Crystal & Symmetry & Theory & Result \\
\hline
Ag$_2$F$_4$Pd & I4/mmm, tetragonal & r2SCAN & average Bader volume per Ag atom 17.5 Å³; average Bader volume per Pd atom 18.7 Å³; average Bader volume per F atom 12.7 Å³ \\
Mg2Ru2Sn & P4/mbm & r2SCAN & average Bader volume per Mg atom 6.3 Å³; average Bader volume per Ru atom 27.2 Å³; average Bader volume per Sn atom 24.4 Å³ \\
CaIn$_4$Mg$_3$ & P4/mmm, tetragonal & r2SCAN & average Bader volume per Ca atom 14.7 Å³; average Bader volume per Mg atom 8.5 Å³; average Bader volume per In atom 37.8 Å³ \\
CNi$_2$Ti$_4$ & Fd$\bar{3}$m, cubic & r2SCAN & average Bader volume per Ti atom 10.4 Å³; average Bader volume per Ni atom 18.3 Å³; average Bader volume per C atom 13.3 Å³ \\
GaLa$_2$P$_3$Rh$_4$ & P$\bar{4}$m2, tetragonal & r2SCAN & average Bader volume per La atom 19.6 Å³; average Bader volume per Rh atom 17.6 Å³; average Bader volume per Ga atom 13.1 Å³; average Bader volume per P atom 16.4 Å³ \\
Au$_4$La$_3$Y & P4/mmm, tetragonal & r2SCAN & average Bader volume per La atom 22.7 Å³; average Bader volume per Y atom 15.7 Å³; average Bader volume per Au atom 30.7 Å³ \\
Br$_5$CuKSr & C2/c, monoclinic & r²SCAN+U+rVV10 & average Bader volume per K atom 23.8 Å³; average Bader volume per Sr atom 19.4 Å³; average Bader volume per Cu atom 14.9 Å³; average Bader volume per Br atom 43.1 Å³ \\
HfNiRhGa & F-43m & r2SCAN & average Bader volume per Hf atom 12.4 Å³; average Bader volume per Ni atom 13.8 Å³; average Bader volume per Rh atom 18.8 Å³; average Bader volume per Ga atom 13.5 Å³ \\
L10 PdZn & P4/mmm & r2SCAN & average Bader volume per Pd atom 16.7 Å³; average Bader volume per Zn atom 11.2 Å³ \\
NaCO2Cl & C2/m & r2SCAN & average Bader volume per Na atom 9.0 Å³; average Bader volume per C atom 4.8 Å³; average Bader volume per O atom 20.1 Å³; average Bader volume per Cl atom 37.2 Å³ \\
RbGa3I4 & Cmmm & r²SCAN+rVV10 & average Bader volume per Rb atom 28.0 Å³; average Bader volume per Ga atom 25.9 Å³; average Bader volume per I atom 49.8 Å³ \\
O$_{20}$V$_5$W$_3$ & P$\bar{1}$, triclinic & r²SCAN+U & average Bader volume per V atom 7.1 Å³; average Bader volume per W atom 9.1 Å³; average Bader volume per O atom 14.2 Å³ \\
Ga$_7$La$_2$Pt & P$\bar{4}$m2, tetragonal & r2SCAN & average Bader volume per La atom 22.8 Å³; average Bader volume per Pt atom 24.6 Å³; average Bader volume per Ga atom 18.5 Å³ \\
Al$_2$Au$_4$Sr$_3$Zn$_2$ & P$\bar{3}$m1, trigonal & r2SCAN & average Bader volume per Sr atom 19.7 Å³; average Bader volume per Au atom 36.5 Å³; average Bader volume per Zn atom 20.8 Å³; average Bader volume per Al atom 12.2 Å³ \\
GdCu2Ge2 & I4/mmm, no. 139 & r2SCAN & average Bader volume per Gd atom 17.7 Å³; average Bader volume per Cu atom 14.1 Å³; average Bader volume per Ge atom 19.3 Å³ \\
Cl$_6$MgSnV & P$\bar{3}$1c, trigonal & r²SCAN+U & average Bader volume per Mg atom 5.5 Å³; average Bader volume per Sn atom 22.8 Å³; average Bader volume per V atom 11.4 Å³; average Bader volume per Cl atom 30.2 Å³ \\